DFT results

* Pu4SO3F4 (space group I-42m, tetragonal): HSE (remark: doubtful: it includes the strain energy of another functional's geometry) energy of mixing from PuOF and PuSF in the P4/nmm structure 61.54 meV/atom